r2SCAN meta-GGA gives ScTi4Co5 intermetallic in No. 123 a m(Sc) of -0.23 Bohr magnetons.